First-principles data

- tetragonal Ru2Al3 (space group I4/mmm), free-standing (101) nanofilm (thickness 1.26 nm), [010] transport at 300 K, 21-atomic-layer slab with two Al-terminated surfaces, each cleaved 0.58 Å above the underlying Al layer, from projections onto atom-centered spheres: r2SCAN meta-GGA share of the ballistic conductance (layer 1 from the top, Al) 1.1 %, share of the ballistic conductance (layer 2 from the top, Al) 2.2 %, share of the ballistic conductance (layer 3 from the top, Ru) 16.6 %, share of the ballistic conductance (layer 4 from the top, Ru) 8.2 %, share of the ballistic conductance (layer 5 from the top, Al) 1.0 %, share of the ballistic conductance (layer 6 from the top, Al) 0.6 %
- cubic Mo (molybdenum) (space group Im-3m), free-standing (110) nanofilm (thickness 4.91 nm), 22 atomic layers thick, [1-1-1] transport at 300 K, states projected onto atom-centered spheres: r2SCAN meta-GGA share of the ballistic conductance (layer 1 from the top) 7.2 %, share of the ballistic conductance (layer 2 from the top) 3.9 %, share of the ballistic conductance (layer 3 from the top) 4.2 %, share of the ballistic conductance (layer 4 from the top) 4.2 %, share of the ballistic conductance (layer 5 from the top) 4.2 %, share of the ballistic conductance (layer 6 from the top) 4.3 %
- tetragonal Os2Al3 (space group I4/mmm), unsupported Ø 0.77 nm nanowire with [110] axial orientation, made, 15 atoms per unit cell, composition Al9Os6, T = 300 K, transport along the wire axis, projected onto atomic spheres: r2SCAN meta-GGA (remark: magnetic here, unlike the bulk, perhaps spuriously; another spin state competes) share of the ballistic conductance (on the undercoordinated atoms) 100 %
- orthorhombic TiSi2 (titanium disilicide) (space group Fddd), free-standing (010) nanofilm (thickness 3.09 nm), cell with a shortest and c longest, slab of 45 atomic planes ending in Si on both sides, each cut 0.72 Å above the next Ti plane, conduction along [100] at 300 K, resolved by projection onto spheres around the atoms: r2SCAN meta-GGA share of the ballistic conductance (layer 31 from the top, Si) 0.5 %, share of the ballistic conductance (layer 32 from the top, Ti) 4.8 %, share of the ballistic conductance (layer 33 from the top, Si) 0.6 %, share of the ballistic conductance (layer 34 from the top, Si) 0.7 %, share of the ballistic conductance (layer 35 from the top, Ti) 5.3 %, share of the ballistic conductance (layer 36 from the top, Si) 0.5 %